Simulation summary

| formula | symmetry | functional | formation energy per atom [eV/atom] |
|---|---|---|---|
| KAgCu2Br4 | I222 | r2SCAN meta-GGA | -0.86 |
| SrSnS2 | P21/m | r2SCAN meta-GGA | -1.45 |
| Pr2Fe3CuB4 | C222 | DFT (PBEsol) | -0.35 |
| AgHgInS3 | Cm | r2SCAN meta-GGA | -0.46 |
| NaK2Cl3 | I4/mmm | PET-MAD-S 1.6 (machine-learned potential) | -2.18 |
| Sc2In2AlN5 | C2/m | DFT (PBEsol) | -0.93 |
| Hf2Ti2CN3 | Pmmm | PET-OMAD-S (machine-learned potential) | -1.72 |
| NbAlN2 | I41/amd | r2SCAN meta-GGA | -1.12 |
| InGa2AlP4 | Cm | r2SCAN meta-GGA | -0.52 |
| Cs2SrCl4 | I4/mmm | r2SCAN meta-GGA | -2.52 |
| Ga4PBiSb2 | Pmm2 | SevenNet-0 (machine-learned potential) | -0.13 |
| Sn4SiGe3 | Cm | DFT (PBEsol) | 0.07 |
| Cd2Sn2AsSb3 | C2 | r2SCAN meta-GGA | -0.11 |
| Zn2Si2P3As | C2 | PET-OMAD-S (machine-learned potential) | -0.28 |
| BeCuGe2As4 | I-42m | r2SCAN meta-GGA | -0.11 |
| Nb3WSn2 | Amm2 | HSE06 hybrid DFT | -0.07 |